DD-RSH-CAM with spin-orbit coupling run on O6Sc2Se in P2_12_12_1, No. 19 finished: calculated minimum direct energy gap less the fundamental gap with the dielectric-dependent range-separated hybrid DD-RSH-CAM = 0.00 eV